Computed values

r2SCAN gives a W-for-Zr substitution in ordered Hf0.5Zr0.5N (space group P-1) (1 in 8) a substitution energy of 3.91 eV. PET-OMat-S (machine-learned potential) predicts that a Ce-for-Si substitution (site 2 of 2) in alpha-Si3N4 (1 in 12) has a substitution energy of 2.30 eV. PET-OMat-S (machine-learned potential) predicts that a Bi-for-S substitution (site 2 of 5) in Sn3S5Se (space group P3m1) (1 in 20) (remark: doubtful: it includes the strain energy of another functional's geometry) has a substitution energy of 1.70 eV. PET-OMat-S+D3(BJ) (machine-learned potential) gives Si substituting for Al (site 1 of 2) in YScAl2N4 (space group P2/m) (1 in 8) a substitution energy of 1.91 eV. PBEsol gives a Bi-for-Sn substitution (next to 6 Au) in Sn2CuAu (space group P-6m2) (1 in 16) (remark: doubtful) a substitution energy of 0.54 eV. MACE-MPA-0 (machine-learned potential) gives a W-for-Ti substitution (site 2 of 3) in Ti3HfC3N (space group R3m) (1 in 12) a substitution energy of 1.11 eV. rev-vdW-DF2 predicts that a Ga-for-Pb substitution in Pb3La4 (space group I-43d) (1 in 12) has a substitution energy of 0.56 eV. vdW-DF-cx gives a Si-for-C substitution in CdCaC2O6 (space group R-3) (1 in 8) (remark: doubtful: it includes the strain energy of another functional's geometry) a substitution energy of -1.95 eV. PBEsol predicts that a substitutional P dopant in hexagonal diamond Sn (1 in 36) has a substitution energy of 0.67 eV. SevenNet-l3i5 (machine-learned potential) predicts that a N-for-C substitution (site 4 of 5) in ZrHfAl4C5 (space group R3m) (1 in 15) has a substitution energy of -3.02 eV. r2SCAN gives a Ge-for-As substitution in InAlAsBi (space group R3m) (1 in 7) a substitution energy of 1.28 eV. PBE gives a S-for-N substitution (site 4 of 4) in Al5ScN6 (space group R3) (1 in 12) a substitution energy of 2.45 eV. PBE gives a S-for-Se substitution in NaCl-type SrSe (1 in 16) (remark: doubtful: it includes the strain energy of another functional's geometry) a substitution energy of -0.10 eV. vdW-DF-cx predicts that Cu substituting for Zn (site 5 of 5) in Mg2Zn5O7 (space group R3m) (1 in 15) (remark: doubtful: it includes the strain energy of another functional's geometry) has a substitution energy of 2.84 eV. MACE-MPA-0 (machine-learned potential) predicts that a S-for-N substitution (next to 3 Hf and 3 Nb) in Nb2TaHfN4 (space group P3m1) (1 in 16) has a substitution energy of 2.85 eV. PBE gives Pb substituting for Bi in PdBi (space group P63/mmc) (1 in 16) a substitution energy of 0.15 eV. PBEsol gives a Bi-for-Sn substitution in rock-salt SnSb (1 in 16) (remark: doubtful) a substitution energy of 0.12 eV. PBE predicts that a Ge-for-Ga substitution in GaAs (space group P3m1) (1 in 18) (remark: doubtful: it includes the strain energy of another functional's geometry) has a substitution energy of 1.02 eV. PBEsol predicts that Al substituting for Sn in SnSi7 (space group P3m1) (1 in 4) has a substitution energy of -0.17 eV. PBE gives a Zr-for-Nb substitution in anti-NiAs-type NbN (1 in 18) a substitution energy of -1.04 eV. optB86b-vdW predicts that In substituting for Rh in RhO2 (space group P42/mnm) (1 in 8) (remark: doubtful: it includes the strain energy of another functional's geometry) has a substitution energy of -0.46 eV. SevenNet-0+D3(BJ) (machine-learned potential) gives an Au-for-Hg substitution in ordered Mg0.5Hg0.5In2S4 (space group F-43m) (1 in 4) a substitution energy of 0.41 eV. SevenNet-0 (machine-learned potential) gives a Ge-for-In substitution in SnInAg6 (space group P4/mmm) (1 in 4) a substitution energy of 0.56 eV. PET-MAD-S 1.6 (machine-learned potential) predicts that a Cu-for-Pd substitution in AuPd (space group P4/nmm) (1 in 16) has a substitution energy of -0.15 eV.